First-principles data

Calculations on lead zinc tin telluride (PbZnSnTe3) in Imm2, no. 44 with PBEsol yield a volume of 29.0 Å³ per atom.
With r2SCAN, we obtain for MgHgS2 in P3m1 a lowest optical phonon at the zone centre (negative if imaginary) of 46.04 cm⁻¹, a mean lattice thermal conductivity at 300 K of 3.633 W/(m K), a lattice thermal conductivity across the c axis at 300 K of 4.519 W/(m K), a lattice thermal conductivity along the c axis at 300 K of 1.862 W/(m K) and a mean lattice thermal conductivity at 300 K with a single isotope of each element of 3.692 W/(m K).
With WC, we obtain for GeSi2 in P3m1 (-1.2% uniaxial strain along [0001]) a volume of 20.8 Å³ per atom.
Calculations on In3Ga2Al2P7 in R3m with LDA (remark: doubtful: it includes the strain energy of another functional's geometry) yield a formation energy of -0.35 eV per atom.
With PET-OMat-S (machine-learned potential), we obtain for strontium copper indium silicide (Sr2Cu2InSi) in P4mm, no. 99 (remark: without LO-TO splitting) a highest zone-center phonon of 254 cm⁻¹.
With v2-sregTM, we obtain for zirconium niobium rhenium sulfide (ZrNb2ReS8) in P3m1, no. 156 (biaxially strained by -1.6% in the (0001) plane) a computed band gap of 0.00 eV.
With r2SCAN+SOC, we obtain for the W-Cu compound WCu5 in Cmmm, no. 65 a volume of 12.3 Å³ per atom.
With BEEF-vdW, we obtain for K2MgCdAs2 in P-4m2 (remark: doubtful) a hole mass (harmonic mean over directions) of 0.570 m_e.